Compound	System	Theory	Remark	Result
Ge dangling bond backed by two Si and one Ge near the interface of SiO2 on relaxed Si0.5Ge0.5(001)	1.4 Å into the Si0.5Ge0.5 from interface 1, total charge +1, reaction: Ge-H + H in a bond of the channel → bare Ge + H2	HSE06 + transition-state theory with a kT/h prefactor	one path at one site in one model; this method missed its lab check	log10 kf (kf in s⁻¹, ZPE-corrected) at 125 °C 4.3; log10 kf (kf in s⁻¹, ZPE-corrected) at 400 °C 8.0; log10 of the ZPE-corrected reverse rate constant in s⁻¹ at 125 °C 2.8; log10 of the ZPE-corrected reverse rate constant in s⁻¹ at 400 °C 7.1
regular Si-O bond near the interface of monoclinic HfO2(001) on amorphous SiO2	0.6 Å into the amorphous SiO2 from interface 1, total charge 0, reaction: Si-O + HCl → Si-Cl + H-O	HISS + transition-state theory with a kT/h prefactor	one path at one site in one model; the bonds that change differ from those named; an end point may not be fully relaxed; not checked against measurements	log10 kf (kf in s⁻¹, ZPE-corrected) at 125 °C -15.2; log10 kf (kf in s⁻¹, ZPE-corrected) at 400 °C -3.5; log10 of the ZPE-corrected reverse rate constant in s⁻¹ at 125 °C 4.2; log10 of the ZPE-corrected reverse rate constant in s⁻¹ at 400 °C 8.0
near-interface Si-O bond (regular, non-defective) in the SiO2/Si0.75Ge0.25(001) stack, Si0.75Ge0.25 strained to Si	0.8 Å into the amorphous SiO2 from interface 1, total charge 0, reaction: Si-O + H2O → Si-OH + H-O	r²SCAN + transition-state theory with a kT/h prefactor	one path at one site in one model; the bonds that change differ from those named; not checked against measurements	log10 kf (kf in s⁻¹, ZPE-corrected) at 125 °C -12.4; log10 kf (kf in s⁻¹, ZPE-corrected) at 400 °C -1.8; log10 of the ZPE-corrected reverse rate constant in s⁻¹ at 125 °C 7.2; log10 of the ZPE-corrected reverse rate constant in s⁻¹ at 400 °C 9.8
oxygen vacancy near the interface between a HfO2/SiO2 stack and Si0.75Ge0.25(001) strained to the silicon lattice	1.2 Å into the amorphous SiO2 from interface 1, the upper (001) face of Si0.75Ge0.25 against SiO2, total charge 0, reaction: Si-Si + HF → Si-F + H-Si	r²SCAN + transition-state theory with a kT/h prefactor	one path at one site in one model; may include a change elsewhere in the stack; not checked against measurements	log10 kf (kf in s⁻¹, ZPE-corrected) at 125 °C 2.7; log10 kf (kf in s⁻¹, ZPE-corrected) at 400 °C 7.1; log10 of the ZPE-corrected reverse rate constant in s⁻¹ at 125 °C -27.9; log10 of the ZPE-corrected reverse rate constant in s⁻¹ at 400 °C -11.0
regular Si-O bond near the interface of SiO2 on relaxed Si0.25Ge0.75(001)	0.4 Å into the Si0.25Ge0.75 from interface 1, total charge 0, reaction: Si-O + H2 → Si-H + H-O	r²SCAN + transition-state theory with a kT/h prefactor	one path at one site in one model; not checked against measurements	log10 kf (kf in s⁻¹, ZPE-corrected) at 125 °C -15.0; log10 kf (kf in s⁻¹, ZPE-corrected) at 400 °C -3.4
Si dangling bond back-bonded to two C and one O near the SiO2/3C-SiC(001) interface	0.8 Å into the 3C-SiC from interface 1, total charge 0, reaction: Si• + H2 → Si-H + H	r²SCAN + transition-state theory with a kT/h prefactor	one path at one site in one model; the reactants have a lower arrangement; the same calculation in HSE06 missed its lab check	log10 kf (kf in s⁻¹, ZPE-corrected) at 125 °C 5.8; log10 kf (kf in s⁻¹, ZPE-corrected) at 400 °C 8.9
normal Al-O bond at the orthorhombic HfO2(100)/amorphous Al2O3 interface	1.1 Å into the amorphous Al2O3 from interface 1, total charge 0, reaction: Al-O + H2 → Al-H + H-O	HSE06 + transition-state theory with a kT/h prefactor	one path at one site in one model; an end point may not be fully relaxed; may include a change elsewhere in the stack; r2SCAN's zero-point terms may not suit the hybrids; not checked against measurements	log10 kf (kf in s⁻¹, ZPE-corrected) at 125 °C 4.8; log10 kf (kf in s⁻¹, ZPE-corrected) at 400 °C 8.3; log10 of the ZPE-corrected reverse rate constant in s⁻¹ at 125 °C 7.1; log10 of the ZPE-corrected reverse rate constant in s⁻¹ at 400 °C 9.7
trivalent silicon defect bonded to three oxygen atoms near the SiO2/Si(001) interface in model 3	3.6 Å into the amorphous SiO2 from interface 2, total charge 0, reaction: Si-H + HCl → Si-Cl + H2	RPBE + transition-state theory with a kT/h prefactor	one path at one site in one model; not checked against measurements	log10 kf (kf in s⁻¹, ZPE-corrected) at 125 °C -4.8; log10 kf (kf in s⁻¹, ZPE-corrected) at 400 °C 2.6; log10 of the ZPE-corrected reverse rate constant in s⁻¹ at 125 °C -10.5; log10 of the ZPE-corrected reverse rate constant in s⁻¹ at 400 °C -0.7